Calculated properties

We ran r2SCAN on barium-site lithium (LiBa) in rhombohedral BaTiO₃ and found that its lithium Bader net charge at a total defect charge of +3 is 0.93 e, its lithium Bader net charge at a total defect charge of +2 is 0.92 e and its lithium Bader net charge at a total defect charge of -1 is 0.92 e.
When an interstitial fluorine atom neighboring gallium-site lithium (Fᵢ–Li_Ga) in hexagonal GaN (overall spin moment 0 μB when the defect charge is +1, 1 μB when it is 0) is calculated with DD-r2SCAN (remark: the same atoms are lower as another defect; the spin is unsure; may be a broken-symmetry spin state; from an extrapolated curve; such values missed their lab check), the E(q = +1, R_eq of q = 0) − E(q = +1, R_eq of q = +1) is 0.80 eV and the HR factor, q = +1, starting at the q = 0 geometry is 24.
When hafnium-site yttrium neighboring oxygen-site carbon (YHf–CO) in ordered Hf₀.₅Zr₀.₅O₂ in Pc (polar orthorhombic phase, Hf and Zr in alternate (001) planes, charge -1, on the O site with 2 Hf at 2.12 to 2.24 Å and 2 Zr at 2.15 to 2.26 Å, atom: C with 1 O at 1.58 Å, 1 Hf at 2.12 Å, 2 Zr at 2.12 to 2.32 Å and 1 Y at 2.45 Å, part of the defect) is calculated with PBEsol ΔSCF on r2SCAN geometries (remark: such values missed their lab check), the C 1s core-level shift with respect to C_O in the -2 charge state is 2.44 eV.
When the oxidation of the Si-Si bond of Si(OH)F-Si by peracetic acid with HF in water, on an edge of a ten-atom silicon cage capped with H as on a (100) face (cluster model) (explicit solvation +3 H2O, 1 M etchant, components pre-bound, alternative to the lowest path located, stepwise oxidation) is calculated with ωB97M-V/C-PCM//B3LYP-D4 (remark: this method missed its lab check), the effective activation Gibbs energy at 25 °C (maximum rise above the lowest preceding minimum, reactants included) is 78.5 kJ/mol.
When OH adsorbed on bare RuO2(110) (coverage 0.85 per nm², intact) is calculated with r2SCAN+rVV10 (remark: the slab's magnetism is unchecked; the slab's magnetism is probably much exaggerated), the sum of the net atomic Bader charges over the adsorbate is -0.40 e, the change in work function on adsorption (ΔΦ) is 0.25 eV and the absolute value of the Hirshfeld magnetic moment on the adsorbate is 0.23 μ_B.
When Zn on Si's site in 4H-SiC in P63mc (4H polytype, hexagonal (h) Si site, charge -1, 1 unpaired electron, no free-carrier scattering, 1e20 defects/cm³) is calculated with HSE06 (partly with r2SCAN force constants) + T-matrix and Boltzmann transport (remark: the same calculation in r2SCAN missed its lab check on dopants that give free carriers; the defect's scattering is probably a little low; leaves out scattering by the defect's spin or reorientation; rough, as its electronic state depends on the k-points), the average phonon-defect relaxation rate 1/τ at 2 THz, force-constant change only is 0.30 ns⁻¹, the average phonon-defect relaxation rate 1/τ at 3 THz, force-constant change only is 1.6 ns⁻¹, the average phonon-defect relaxation rate 1/τ at 4 THz, force-constant change only is 5.3 ns⁻¹, the average phonon-defect relaxation rate 1/τ at 6 THz, force-constant change only is 44 ns⁻¹, the average phonon-defect relaxation rate 1/τ at 8 THz, force-constant change only is 150 ns⁻¹ and the average phonon-defect relaxation rate 1/τ at 12 THz, force-constant change only is 100 ns⁻¹.
When an ordered monolayer of the phosphonic acid C10H6F17O3P (R-PO(OH)2 → RPO3H* + H*, R = 1H,1H,2H,2H-perfluorodecyl, H* on a surface anion) on ZrO₂(001) (monoclinic, clean surface) (molecules packed at 2.48 per nm², 2 to a cell) is calculated with rev-vdW-DF2 (remark: this kind of calculation missed its lab check; protons moved, so the layer isn't quite the equation's product; includes a rearrangement of the surface), the SAM thickness (uncoated surface's top atom to molecules' top atom, H atoms excluded) is 11.0 Å.
When a native oxygen interstitial neighboring hafnium-site tin (Oᵢ–Sn_Hf) in monoclinic HfO₂ in P2₁/c (charge +1, spin 1/2, about C1 symmetry, nucleus: Sn with 7 O at 2.03 to 2.40 Å, part of the defect, 2.84 Å from the atom with the most spin) is calculated with DD-PBE0 on HSE06 geometries (remark: the isotropic part lacks core polarization), the ¹¹⁹Sn isotropic hyperfine parameter is -10.7 MHz and the anisotropic ¹¹⁹Sn hyperfine coupling constant b (A∥ = a + 2b) is -6.15 MHz.
We ran B3LYP-D4/C-PCM on the fifth transition state in the aqueous cleavage of the Si-O bond of Si(NH2)3-OSiH3 (a cluster model of silicon oxynitride) by H2PO4⁻ (3 further explicit waters, etchant at 1 mol/L, associative path; at this point: H transfer) and found that its length of the Si–O bond to the leaving group is 1.744 Å and its abs(ν_imag) is 50 cm^-1.
When the Ge–H oxidation reaction between GeH₃-H and H₂SO₅ in water (3 extra waters included explicitly, relative to the preassociated etchant at 1 M, single-step oxidation path) is calculated with LC-ωPBE-D3(BJ)/SMD//B3LYP-D4 (remark: this method missed its lab check), the G(reactant complex) − G(separated reactants) at 25 °C is 27.1 kJ/mol, the activation Gibbs energy ΔG‡ with respect to separated reactants, Ge–O and H–O bonds forming, Ge–H and O–O bonds breaking, H transfer, 25 °C is 147.0 kJ/mol and the Gibbs free energy change from the separated reactants to the product complex at 25 °C is -374.9 kJ/mol.
When the gas-phase protolysis Rh(hfac)(CO)2 + (CH3)2NNH2 → Rh(CH3N(CH3)NH)(CO)2 + Hhfac (Hhfac: hexafluoroacetylacetone (enol), hfac: hexafluoroacetylacetonate) is calculated with ωB97M-V//ωB97X-D3(BJ), the Eckart tunneling correction factor for the highest transition state at 100 °C is 1, the Eckart tunneling correction factor for the highest transition state at 200 °C is 1, the Eckart tunneling correction factor for the highest transition state at 300 °C is 1 and the Eckart tunneling correction factor for the highest transition state at 400 °C is 1.
When the band of the antisymmetric N-C stretch of CH3 bonded to N (one mode per cell) at the reacting site after the step SiMe3(NMe2) → SiMe3* + NMe2* on pristine α-Al₂O₃(0001) (slab model with a cell area of 1.4 nm²) is calculated with rev-vdW-DF2 (remark: such values missed their lab check in r2SCAN+rVV10; other bonds also changed, which the equation doesn't show; the product may have lower forms), the vibrational frequency in the harmonic approximation is 1154 cm^-1.